Calculated properties

Crystal	Space group	Case	measured	Theory	Remark	Surface formation energy [J/m²]
rhombohedral AgCrSe2 (silver chromium selenide)	R3m	(11-20) surface, thickness t = 3.8 Å	-	PBEsol	doubtful: it includes the strain energy of another functional's geometry	0.5
tetragonal CsMn2P2 (cesium manganese phosphide)	I4/mmm	(101) surface, thickness t = 11.1 Å	-	PBE	-	0.8
tetragonal SrHfO3	I4/mcm	(100) surface, 11.4 Å film	-	PBE	doubtful: it includes the strain energy of another functional's geometry	1.2
tetragonal BaMgSi (barium magnesium silicide)	P4/nmm	(100) surface, thickness t = 6.9 Å	-	r²SCAN	-	0.9
tetragonal ordered Sc0.5Al0.5N(110) surface	P4/mmm	thickness t = 8.6 Å	-	LDA	doubtful: it includes the strain energy of another functional's geometry	1.3
rutile GeO2	P42/mnm	(110) surface, 12.7 Å film	-	PBEsol	doubtful: it includes the strain energy of another functional's geometry	1.1
orthorhombic Sc2AlN3 (scandium aluminum nitride)	Immm	(001) surface, thickness t = 13.9 Å	-	LDA	doubtful: it includes the strain energy of another functional's geometry	3.0
alpha-Ti(11-20) surface	P63/mmc	thickness t = 10.3 Å	Ti (P63/mmc): mean surface energy = 1.7 J/m²	PBEsol	doubtful: it includes the strain energy of another functional's geometry	2.1
orthorhombic ordered W0.6Mo0.4(010) surface	Fmmm	thickness t = 4.5 Å	-	PBEsol	doubtful: it includes the strain energy of another functional's geometry	3.4
hexagonal HfWN2 (hafnium tungsten nitride)	P-6m2	(11-20) surface, thickness t = 4.4 Å	-	SevenNet-l3i5 (machine-learned potential)	-	1.8
orthorhombic TiNbO4 (titanium niobium oxide)	Cmmm	(010) surface, thickness t = 10.1 Å	-	PBEsol	-	0.6
cubic intermetallic AuGaAl(110) surface	F-43m	thickness t = 4.3 Å	-	PBE	-	0.8
orthorhombic CaZrSi2 (calcium zirconium silicide)	Amm2	(010) surface, thickness t = 10.2 Å	-	PBE	-	1.5
monoclinic TeSe(100) surface	C2	thickness t = 22.0 Å	-	PBEsol	doubtful: it includes the strain energy of another functional's geometry	0.5
alpha-quartz SiO2(0001) surface	-	thickness t = 5.5 Å	SiO2 (quartz, P3121): mean surface energy = 0.78 J/m² (powder)	PBE+D3(BJ)	doubtful: it includes the strain energy of another functional's geometry	2.3
hexagonal intermetallic Mn3Sn(0001) surface	P63/mmc	thickness t = 6.5 Å	-	PET-OMat-S (machine-learned potential)	-	1.3
β-Ga2Se3(010) surface	Cc	thickness t = 12.0 Å	-	LDA	doubtful: it includes the strain energy of another functional's geometry	0.5
wurtzite MgO	P63mc	(10-10) surface, 11.4 Å film	MgO (phase not stated): surface energy = 1.2 J/m² (single crystal, effective cleavage initiation energy, approximate mean, precracked and tested at 77 K, double-cantilever beam cleavage)	r²SCAN	-	1.5
Cs2ZrI6	Fm-3m	(111) surface, 13.3 Å film	-	PBEsol	-	0.1
rhombohedral ordered InP0.5As0.5(11-20) surface	R3m	thickness t = 10.6 Å	-	r2SCAN+D4	doubtful: it includes the strain energy of another functional's geometry	0.7
trigonal ordered Cd0.25Hg0.25Zn0.5S(11-20) surface	P3m1	thickness t = 3.9 Å	-	PBEsol	-	0.3
orthorhombic ordered Ge0.5Si0.5O2(010) surface	Cmmm	thickness t = 15.3 Å	-	PET-OMat-S (machine-learned potential)	-	0.9
tetragonal intermetallic AuIn2(100) surface	P4/nmm	thickness t = 3.5 Å	-	r2SCAN+rVV10	doubtful: it includes the strain energy of another functional's geometry	0.7
orthorhombic intermetallic TaMo(100) surface	Cmmm	thickness t = 11.2 Å	-	PBEsol	-	3.6